DFT results

## amorphous InGaZnO4 (cooled at 3 K/ps), O atom (bonded to 1 In, 1 Ga and 2 Zn; 3.57 Å from the defect) at interstitial H (charge +1; as a hydroxyl; nearest metals Zn at 2.4 Å, Zn at 2.5 Å, In at 2.7 Å, Ga at 2.7 Å and Zn at 2.8 Å)
r²SCAN results
remark: such values missed their lab check; a learned potential made the glass; includes a lasting rearrangement of the glass
quadrupole coupling C_Q of ¹⁷O: 1.23 MHz
field-gradient asymmetry η: 0.34

## amorphous In-Ga-Zn oxide (In:Ga:Zn = 2:1:2), O atom (bonded to 3 Zn at 1.90 to 1.92 Å), defect-free, quenched sample 2
HSE06 on r²SCAN geometries results
remark: such values missed their lab check; a learned potential made the glass
quadrupole coupling C_Q of ¹⁷O: 3.34 MHz